Crystal; Case; Method; Remark; Result
O vacancy near the interface of a-Al2O3 on ML WSe2; 2.5 Å from interface 2 in a-Al2O3, coordinated by 3 Al; TASK; "one site in one model; a metastable level in HSE06; not converged with the cell's size; a lower structure may be missing; the same calculation in HSE06 missed its lab check"; ε(+2/+1) − E_VBM (monolayer WSe2) 0.85 eV
interstitial O defect in the near-interface region of an amorphous HfO2/monolayer WSe2 stack; 0.2 Å into the monolayer WSe2 from interface 1, bonded to 1 Hf + 1 Se at charge 0, bonded to 3 Hf at charge -2; HISS; "one site in one model; the defect moves or rebonds away from this site; its depth differs with its charge; the same calculation in HSE06 missed its lab check"; ε(0/-2) − E_VBM (monolayer WSe2) 0.00 eV
interstitial H close to the interface between an h-BN overlayer and monolayer WSe2; 3.3 Å into the h-BN from interface 2, bonded to 1 N at charge +1, bonded to 2 B at charge -1; TASK; "one site in one model; a metastable level in HSE06; includes a wider rearrangement of the stack; not converged with the cell's size; the same calculation in HSE06 missed its lab check"; ε(0/-1) − E_VBM (monolayer WSe2) 0.39 eV